[PBEsol] Ca₅Mg₄Al in P4/mmm, neutral calcium antisite on the aluminum site (Ca(Al)), 40 atoms per supercell: N(E) within ~0.4 eV of EF = 0.780 states/eV per atom
[PBEsol] MgMnCr₄Se₈ in F4̄3m, neutral chromium vacancy defect (Vac(Cr)), 28 atoms per supercell: net magnetic moment of the simulation cell (spin only) = 28 μ_B, maximum local spin moment = 3.974 μ_B
[r²SCAN] Fe₁₆IrAu in C2/m (remark: doubtful: it includes the strain energy of another functional's geometry): ΔEf = 0.00 eV/atom
[r2SCAN+rVV10] Mo₂SeS₃ in Pm, sheet, layer count 2 (remark: doubtful): EA = 4.67 eV
[BEEF-vdW] Sc₆IrSe₂ in P6̄2m: N(E) within ~0.4 eV of EF = 1.066 states/eV per atom
[PBEsol] TaWO₄(100) surface in Pmn2₁, thickness t = 4.1 Å: E_vac − EF = 3.16 eV
[HSE06] Y₂Sc₂InN₅ in C2: ΔEf = -1.52 eV/atom
[HSE06] Co4PtNi8 in C2/m, (100) surface, 3.9 Å film (remark: doubtful: it includes the strain energy of another functional's geometry): specific surface energy = 1.78 J/m²
[MS0] NaLi₂LaP₂(112̄0) surface in P3̄m1, thickness t = 6.4 Å: theoretical band gap = 1.20 eV
[HSE06] TiHf₅NbC₇ in Cm, neutral hafnium vacancy defect (Vac(Hf)) (site 5 of 5), 42 atoms per supercell: N(E) within ~0.4 eV of EF = 0.280 states/eV per atom
[r²SCAN] MnFe3PtNi3 in P4mm: unit cell dimension a = 2.660 Å, lattice constant c = 13.81 Å, density ρ = 10.09 g/cm3, mean nearest-neighbour (NN) spacing = 2.523 Å, minimum nearest-neighbour distance = 2.487 Å
[SevenNet-0 (machine-learned potential)] NiSi in Pmmn, silicon-site tin (Sn(Si)), 1-in-16 replacement (remark: doubtful): substitution energy E_sub = 1.59 eV
[r²SCAN] RbHgBr₃(001) surface in C2/m, thickness t = 15.3 Å: IP = 6.62 eV
[PBEsol] wolframite-type FeMoO4 in P2/c: N(E) within ~0.4 eV of EF = 0.502 states/eV per atom, spin polarization near the Fermi level = -96.38 %, maximum local spin moment = 3.442 μ_B
[r²SCAN] Ca₄FeMnNiC₅ in Cm (remark: doubtful): cell volume per atom = 16.3 Å^3/atom
[HSE06] ZrReSe₄, sheet: E_vac − EF = 5.53 eV
[r2SCAN+D3(BJ)] Ti₄BN₂ in Cmcm, neutral nitrogen vacancy defect (Vac(N)), pure-element reservoirs, 42-atom supercell (remark: doubtful: it includes the strain energy of another functional's geometry): E_f = 4.63 eV
[r²SCAN] Cu₂HgSnSe₃Te in Cm, neutral mercury antisite on the tin site (Hg(Sn)), 32 atoms per supercell: N(E) within ~0.4 eV of EF = 0.358 states/eV per atom
[r²SCAN] Ca₂Mg₃Zn in P6₃/mmc, neutral nitrogen in an interstitial position (Nᵢ), 36 atoms per supercell: N(E) within ~0.4 eV of EF = 0.531 states/eV per atom
[r²SCAN] Cu₂FeAlO₄ in P3̄m1: net spin moment = 0.62 Bohr magnetons per atom
[rev-vdW-DF2] Ta5Te2 in I4/mmm (remark: doubtful: it includes the strain energy of another functional's geometry): ΔEf = -0.14 eV/atom
[r²SCAN] Au₄Zn₃In in P4/mmm, neutral zinc antisite on the gold site (Zn(Au)), 32 atoms per supercell: average displacement of first-nearest-neighbor atoms away from the defect site = -0.024 Å, maximum host-atom displacement = 0.415 Å
[PBEsol] Y₂CrMnO₆ in P2₁/c, neutral chromium antisite on the yttrium site (Cr(Y)), pure-element reservoirs, 40-atom supercell (remark: not the ground state): E_f = 5.81 eV
[r²SCAN] TiMoN(100) surface in P4/nmm, thickness t = 7.6 Å: N(E) within ~0.2 eV of EF = 0.659 states/eV per atom